Simulation summary

According to PET-MAD-S 1.6 (machine-learned potential), a neutral Te interstitial in SnGe5Te6 in Pm (24-atom cell, from the pure elements) has a defect formation energy of 2.2 eV. According to PET-MAD-S 1.6 (machine-learned potential), a neutral Al-on-Ga antisite (site 1 of 2) in InGa3Al4As8 in C2 (32-atom cell, from the pure elements) has a defect formation energy of -0.4 eV. According to HSE06, a neutral V_P center (site 5 of 5) in Ga6NP5 in P3m1, No. 156 (48-atom simulation cell, with respect to the elemental phases) (remark: doubtful: it includes the strain energy of another functional's geometry) has a defect formation energy of 3.4 eV. According to PBEsol, a neutral V_Cd center (site 5 of 8) in ordered CdS0.75Se0.125Te0.125 in R3m, No. 160 (48-atom simulation cell, with respect to the elemental phases) has a defect formation energy of 3.9 eV. According to MACE-MPA-0 (machine-learned potential), a neutral V-on-Ga antisite in V2FeGa in Ama2 (32-atom cell, from the pure elements) has a defect formation energy of 0.7 eV. According to PBEsol, a neutral Ge_Cu center (4-fold site) in La2Cu3Ga4Ge in P-4m2, No. 115 (40-atom simulation cell, with respect to the elemental phases) has a defect formation energy of -0.3 eV. At the r²SCAN level, a neutral V_Ti center (site 1 of 3) in Ti5WRu4 in P4/mmm, No. 123 (40-atom simulation cell, with respect to the elemental phases) shows a defect formation energy of 4.6 eV. According to HSE06, a neutral V_Se center (next to 1 Cd, 1 Hg and 2 Pb) in PbCd2Hg2Se5 in P1, No. 1 (30-atom simulation cell, with respect to the elemental phases) (remark: doubtful: it includes the strain energy of another functional's geometry) has a defect formation energy of 1.1 eV. At the PBEsol level, a neutral H_i center in Ca2RhN2 in I4/mmm, No. 139 (25-atom simulation cell, with respect to the elemental phases) shows a defect formation energy of -0.5 eV. At the MACE-MPA-0+D3(BJ) (machine-learned potential) level, a neutral V_I center (next to 1 Mn and 2 Pb) in PbMn2I6 in C2/m, No. 12 (36-atom simulation cell, with respect to the elemental phases) shows a defect formation energy of 2.1 eV. At the HSE06 level, a neutral N vacancy (site 2 of 2) in YHf5N6 in C2/m (36-atom cell, from the pure elements) (remark: doubtful: it includes the strain energy of another functional's geometry) shows a defect formation energy of 3.4 eV. According to OFR2, a neutral O_i center in NiGaSn in F-43m, No. 216 (24-atom simulation cell, with respect to the elemental phases) (remark: doubtful: it includes the strain energy of another functional's geometry) has a defect formation energy of 1.2 eV. According to vdW-DF2, a neutral Se vacancy in Sn2SSe2Te in C2/m (24-atom cell, from the pure elements) has a defect formation energy of 0.3 eV. According to SevenNet-l3i5 (machine-learned potential), a neutral Mn interstitial in Zr6MnSi2 in P31m (27-atom cell, from the pure elements) has a defect formation energy of 1.0 eV. At the vdW-DF-C09 level, a neutral V_Sr center in SrAl2Te4 in I422, No. 97 (28-atom simulation cell, with respect to the elemental phases) (remark: doubtful: it includes the strain energy of another functional's geometry) shows a defect formation energy of 5.7 eV. According to PBEsol, a neutral Ag_Al center (12-fold site) in YAg4Al8 in C2/m, No. 12 (26-atom simulation cell, with respect to the elemental phases) has a defect formation energy of -0.5 eV. According to PBEsol, a neutral V_N center in Ca9Bi3N2 in P-3m1, No. 164 (28-atom simulation cell, with respect to the elemental phases) has a defect formation energy of 3.8 eV. At the MS-PBEl level, a neutral Ga_Al center (3-fold site) in Ga5Al2N5P2 in P1, No. 1 (28-atom simulation cell, with respect to the elemental phases) (remark: doubtful: it includes the strain energy of another functional's geometry) shows a defect formation energy of 1.6 eV. According to PET-OMAD-S (machine-learned potential), a neutral Si vacancy in CaPt2ZnSi in P4/nmm (30-atom cell, from the pure elements) has a defect formation energy of 2.0 eV. At the PBEsol level, a neutral V_N center in TiMoN in P4/nmm, No. 129 (24-atom simulation cell, with respect to the elemental phases) shows a defect formation energy of 3.1 eV. At the HSE06 level, a neutral Ta vacancy in TaWSi4 in C2/m (36-atom cell, from the pure elements) (remark: doubtful: it includes the strain energy of another functional's geometry) shows a defect formation energy of 4.7 eV. At the TM level, a neutral V_Zn center in ordered Mg0.25Zn0.75Se in P-43m, No. 215 (32-atom simulation cell, with respect to the elemental phases) (remark: doubtful: it includes the strain energy of another functional's geometry) shows a defect formation energy of 3.4 eV. At the HSE06 level, a neutral N vacancy (site 1 of 3) in Y2Sc3AlN6 in C2 (48-atom cell, from the pure elements) (remark: doubtful: it includes the strain energy of another functional's geometry) shows a defect formation energy of 3.3 eV. At the PBEsol level, neutral vanadium on the Mn site in VWMoMn in F-43m, No. 216 (32-atom simulation cell, with respect to the elemental phases) (remark: doubtful: the cells may be in different spin or electronic states, so their differences needn't come from the stated change) shows a defect formation energy of -0.2 eV.